Calculated properties

formula; space group; case; functional; remark; result
cubic Y2O3; Ia-3; Ca dopant on an Y site neighboring a Zr dopant on an Y site, charge 0, on the Y site with 6 O at 2.28 Å and the Y site with 6 O at 2.25 to 2.33 Å, atom: Ca with 6 O at 2.35 to 2.46 Å, part of the defect; HSE06 ΔSCF on r2SCAN geometries; such values missed their lab check, which had only other elements; core-level Ca 2p binding-energy shift (relative to Ca on Y's site at charge -1) 0.39 eV
cubic AuAl2; Fm-3m; In dopant on an Al site, element-rich limits at μ_i = μ_i(pure element) or where a vacancy formation energy reaches zero, other compounds neglected; r²SCAN; not checked against measurements; "solution energy (Au-rich, In from bulk In) -0.10 eV; solution energy (Al-rich, In from bulk In) 0.63 eV"
amorphous H12Si108 (a-Si:H, 10 at.% H); -; reaction Si-Si + H2S → Si-SH + H-Si of one molecule with one Si-Si bond, at one 2.41 Å bond picked as typical, with the attacked Si bonded to 4 Si, and the leaving Si to 4 Si at angles of 90°, 107° and 118° to the bond, in the product; r2SCAN+rVV10; a learned potential made the glass; "distance from the attacked Si to the leaving Si 3.48 Å; distance from the attacked Si to the molecule's S 2.17 Å; distance from the molecule's S to the transferred H 4.40 Å; distance from the leaving Si to the transferred H 1.51 Å"
monoclinic HfO2; P2_1/c; Mg dopant on a Hf site neighboring a W dopant on a Hf site, charge -1, spin 1/2, about C1 symmetry, nucleus: W with 7 O at 1.86 to 2.22 Å, part of the defect and with the most spin; HSE06; -; "net spin on the atom (in its Voronoi cell) 0.760 electrons; net s spin on the atom (in its PAW sphere) 0.042 electrons; net p spin on the atom (in its PAW sphere) 0.003 electrons; net d spin on the atom (in its PAW sphere) 0.733 electrons; net f spin on the atom (in its PAW sphere) 0.001 electrons"
(101) tetragonal SiO2 surface; P4_12_12; α-cristobalite structure, 16.1 Å slab, relaxed in the 1×1 cell, cut between atomic planes 0.43 Å apart, with O outermost on both sides, for the O atom 0.82 Å below the outermost atom; r²SCAN; "may depend on the slab's thickness; the slab may have begun to change phase, so it may depend on the thickness; the clean faces are a reconstruction, which may need heat to form"; "outward displacement from the bulk site -0.16 Å; lateral displacement from the bulk site 1.13 Å; Bader charge -1.62 e; shortest O-Si distance 1.621 Å"
monoclinic (P21/c) HfO2 with La on 3.12% of the cation sites, Y on 3.12% of the cation sites and compensating vacancies on 1.56% of the O sites; -; stress-free, one quasi-random Hf30LaYO63 cell; r2SCAN+rVV10; not checked against measurements; theoretical band gap (counting any defect levels) 4.02 eV
rutile SnO2; P42/mnm; F on O's site next to In on Sn's site, charge +1, spin 1/2, about Cs symmetry, nucleus: F with 2 Sn at 2.16 to 2.17 Å and 1 In at 2.32 Å, part of the defect, 3.33 Å from the atom with the most spin; HSE06; in a test radical the isotropic part was over 25% off the all-electron value; "principal ¹⁹F hyperfine value (smallest in size) -1.20 MHz; principal ¹⁹F hyperfine value (middle in size) -4.34 MHz; principal ¹⁹F hyperfine value (largest in size) -4.98 MHz; core-polarization part of the isotropic ¹⁹F hyperfine coupling 0.71 MHz"
the reaction TiCpCl3* + H* → TiCpCl2* + HCl* on Al-terminated Al3Ti(110) precovered with 17.1 H per nm²; -; 1.4 nm² cell; optB88-vdW//rev-vdW-DF2; "the same calculation in rev-vdW-DF2 missed its lab check on clean surfaces' barriers; the layer rearranges into a higher form than its reference, and a lower one may exist; the search may have missed a lower arrangement of the layer"; activation barrier from the separately adsorbed reactants 2.28 eV
MFM capacitor at V = 0 (film: Pca21 ZrO2 (001), both electrodes: W (110)); -; 8 cation planes thick, bcc W strained to fit the film, abrupt single-domain model, polarization counted from cubic fluorite, with 1/2 F added for each outermost cation at its top interface, polarized away from the top interface; PBEsol on r2SCAN+rVV10 geometries; "not checked against measurements; includes any change in the interface's reconstruction"; energy change from the stoichiometric interface (relative to F2 at 0 K, uncorrected) -3.68 eV per F added
cubic CoSi; P2_13; migration of the Cl interstitial, at 1 bar Cl2, assuming a dilute solution and no compound formation; r2SCAN + harmonic transition-state theory; "not checked against measurements; the small cell strains the interstitial, raising its energy; the small cell strains the saddle, raising its energy; one saddle of the network is mostly a move of host atoms, with an assumed prefactor; an unconverged hop may be higher; a lower path may have been missed"; "log10 of the permeability in atoms/(m s) (100 °C) -113.2; log10 of the permeability in atoms/(m s) (400 °C) -55.4; log10 of the permeability in atoms/(m s) (800 °C) -28.6"
amorphous In-Ga-Zn oxide (In:Ga:Zn = 3:2:1); -; O atom (bonded to 1 In and 2 Ga at 1.83 to 2.13 Å), defect-free, quenched sample 6; r²SCAN; "such values missed their lab check; a learned potential made the glass"; "quadrupole coupling C_Q of ¹⁷O 5.71 MHz; field-gradient asymmetry η 0.07"
O interstitial defect near the Al2SiO5–GaN(0001) interface; -; 1.3 Å into a-Al2SiO5, interface 2 = N-face (000-1) GaN in contact with Al2SiO5, 2 Al + 1 Si bonding in the +2 charge state, 3 Al bonding in the -2 charge state; TASK; "one site in one model; a metastable level in HSE06; the glass itself may hold the carrier; includes a wider rearrangement of the stack; its depth differs with its charge; the same calculation in HSE06 missed its lab check"; transition level above valence band of GaN (-1/-2) 0.29 eV
Ga vacancy with added 3 H near the interface of Al2O3 on GaN(0001); -; distance from interface 1 0.8 Å, within GaN, (0001) Ga-face in contact with Al2O3; HSE06; "one site in one model; the defect moves or rebonds away from this site; this method missed its lab check"; isotropic N-14 hyperfine coupling of the atom with the most spin (charge state +4) 24.6 MHz
hydroxylated w-ZnO(0001) with a bridging OH coverage of 5.6 nm⁻²; -; "surface Zn atom (bonded to 3 O, and to O of the adsorbate; 1.4 Å below the adsorbate-free surface's top heavy atom) beside the adsorbed product of the step OH* + EtOH → OEt* + H2O, surface coverage 0.92 nm⁻²"; PBEsol ΔSCF on r2SCAN+rVV10 geometries; "the slab has an unscreened polarization field; the slab's own field lowers the top's lines by roughly 0.2 eV against the substrate's; the product may have lower forms"; core-level Zn 2p3/2 binding-energy shift (relative to the substrate's own line) 0.22 eV
O_i in low-density a-InGaZnO4 (ρ = 5.53 g/cm³); -; at a site where it rests at charge 0 as a peroxide ion, with O bonded to Zn at 2.00 Å, In at 2.16 Å, and O bonded to Zn at 2.06 Å, Zn at 2.11 Å, In at 2.28 Å, Fermi level at the conduction band minimum, against ½O2; HSE06; "a learned potential made the glass; not checked against measurements, and a related check on crystals missed; one site in one model"; formation energy (charge 0) 0.78 eV
gas-phase ion-pair formation e⁻ + ScCl3(thf) → ScCl2(thf)⁺ + Cl⁻ + e⁻; -; thf: tetrahydrofuran; ωB97M-V//ωB97X-D3(BJ); not checked against measurements; thermochemical threshold energy at 0 K 7.49 eV
polar orthorhombic (Pca21) Hf0.5Zr0.5O2 with Sr on 3.12% of the cation sites and compensating vacancies on 1.56% of the O sites; -; (001) film at -1% biaxial strain, one quasi-random Zr16Hf15SrO63 cell, uniform polarization reversal through the tetragonal structure; LDA; "the same calculation in r2SCAN+rVV10 missed its lab check; real films switch at far lower fields"; "intrinsic coercive field from the path's steepest slope (forward) 9.8 MV/cm; intrinsic coercive field from the path's steepest slope (backward) 6.1 MV/cm"
Al(C2H5)3Cl on Al-terminated NiAl(100); -; -; optB88-vdW//rev-vdW-DF2; the same calculation in rev-vdW-DF2 missed its lab check; formation energy (against Al(s), CH4(g), HCl(g) and H2(g)) 0.57 eV
cubic MgZn3Se4; P-43m; Ru interstitial, chemically ordered alloy; HSE06; "a lower state may be missing; this method missed its lab check on levels"; emission width at 300 K (electron capture at charge +2) 0.40 eV
silicon (100) surface in the 2×1 reconstruction with one fluorine atom at each end of every dimer; -; "etch step (*Si)2(*SiF)SnF + F2(g) → (*Si)(*SiF)SnF2 + *SiF (F2 breaking the Sn-Si back bond; Sn in place of the reacting Si atom), 1.18 nm² surface cell"; rev-vdW-DF2//r2SCAN+rVV10; not checked against measurements; reaction energy (from the separated reactants to the product) -6.13 eV
β-Si3N4(0001) with 6.0 NH2 and 6.0 NH per nm²; -; band of the antisymmetric N-H stretch of weakly hydrogen-bonded NH2 bonded to Hf and Si (one mode per cell) at the reacting site before the step N-HfCl3* + N2H4 → N-HfCl2(NHNH2)* + HCl (earlier: HfCl4 binds at N-H and loses Cl as HCl), 1.5 nm² cell; GGA-PBEsol; "not checked against measurements; rough, from few k-points"; infrared intensity (per cell, summed over both in-plane directions) 140 km/mol
rhombohedral BaTiO3; R3m; Ru on Ba's site; HSE06; this charge state isn't settled; "distance from the Ru atom to its nearest neighbour, O (charge +6) 1.59 Å; displacement of the Ru atom from the lattice site (charge +6) 1.14 Å"
clean AlAs(110) slab; -; "gain peak (mostly the umbrella of CH3 bonded to C; the higher in wavenumber of 2 such) in the infrared difference spectrum (after less before, reacting groups only, field normal to the surface, 20 cm-1 line width) of the step AsH2C(CH3)3(g) → AsHC(CH3)3* + H* (at two bonded surface atoms (bare Al and bare As)), cell area 1.4 nm²"; r2SCAN+rVV10; "not checked against measurements; the product may have lower forms"; infrared intensity gained (per cell, as that of one line of the same height) 1.8 km/mol
O_i in a-In-Ga-Zn-O (In:Ga:Zn = 3:1:1); -; at a site where it rests at charge 0 as a peroxide ion, with O bonded to Zn at 1.97 Å, Ga at 2.04 Å, and O bonded to In at 2.09 Å, In at 2.19 Å, Fermi level at the conduction band minimum, against ½O2; HISS; "a learned potential made the glass; not checked against measurements, and a related check on crystals missed; one site in one model; includes a lasting rearrangement of the glass"; formation energy (charge -2) -1.32 eV
arsenic dangling bond backed by two gallium atoms in the vicinity of the interface of Al2O3 with arsenic-terminated GaAs(001); -; 0.7 Å into the GaAs from interface 1, the upper As-terminated (001) face of GaAs against Al2O3, total charge 0, reaction: among the atoms of As-H + HF, a step that breaks As-H and F-H and forms As-As and H-H; r²SCAN; "one path at one site in one model; a more direct path may be much lower; a doubtful saddle; no saddle lies above both ends; not checked against measurements"; reverse barrier 1.38 eV
an extra Rh atom in amorphous Na2Si2O5; -; Fermi level at mid-gap; HSE06 on r2SCAN geometries; "not checked against measurements; a learned potential made the glass"; most stable charge state 1 e
cubic Au; Fm-3m; one nitrogen atom captured by a single vacancy, N in 3-fold Au coordination; PBEsol on rescaled r2SCAN geometries; not checked against measurements; "binding energy of interstitial N to the vacancy (positive if they attract, without zero-point energy) 0.27 eV; binding energy of interstitial N to the vacancy (positive if they attract, with zero-point energy from r2SCAN) 0.29 eV"
amorphous In3GaZn2O8 capped with amorphous HfO2; -; "added O atom (bonded to 1 Zn at 1.96 Å, 1 Hf at 2.08 Å and 1 In at 2.12 Å; 0.7 Å into the amorphous HfO2 from the interface) at interstitial O (charge -2; 0.7 Å into the amorphous HfO2 from the interface) in a stack"; HSE06 ΔSCF; "atoms' shifts narrowly missed their lab check; one small model of the interface; includes a wider rearrangement of the stack"; core-level O 1s binding-energy shift (relative to the mean line inside the amorphous HfO2 without the defect) -1.48 eV
dissociation of adsorbed CH3OH into adsorbed CH2OH and H on O-precovered Ir(111) (9.7 O atoms per nm²); -; surface cell area 1.03 nm²; optB88-vdW//rev-vdW-DF2; "the same calculation in rev-vdW-DF2 missed its lab check on clean surfaces' barriers; the barrier may be too high, as the path starts above the reactants' lowest state; the layer rearranges into a higher form than its reference, and a lower one may exist; the search may have missed a lower arrangement of the layer"; "energy of the transition state relative to the gas-phase reactant 0.73 eV; energy of the transition state less that on the clean surface, both relative to the gas 0.65 eV"
W-site P in free-standing 2H-WSe2 single layer; -; -; HSE06; "a lower bound, as the guest's own compounds aren't counted; not checked against measurements"; "formation energy when neutral (W-rich, with P from black P) 4.65 eV; formation energy when neutral (Se-rich, with P from black P) 2.71 eV"
gaseous ZrCp2Me2; -; name: bis(cyclopentadienyl)dimethylzirconium; G0W0@ωB97X-D3(BJ)//ωB97X-D3(BJ); not checked against measurements; "binding energy of occupied level 13 (counted from the highest, with levels of like energy grouped) 20.6 eV; binding energy of occupied level 14 (counted from the highest, with levels of like energy grouped) 22.6 eV; binding energy of occupied level 15 (counted from the highest, with levels of like energy grouped) 27.0 eV; binding energy of occupied level 16 (counted from the highest, with levels of like energy grouped) 35.6 eV"
Ge-centred dangling bond with Si₂Ge back-bonds near the SiO2/Si0.25Ge0.75(001) interface with Si0.25Ge0.75 at its own relaxed lattice constant; -; 0.9 Å into the Si0.25Ge0.75 from interface 1, total charge 0, reaction: Ge• + HF → Ge-F + H; r2SCAN+rVV10 + transition-state theory with a kT/h prefactor; "one path at one site in one model; the released atom ends up bonded, not free; an end point may not be fully relaxed; not checked against measurements"; "log10 of the zero-point-corrected forward rate per second (at 125 °C) 0.7; log10 of the zero-point-corrected forward rate per second (at 400 °C) 5.9"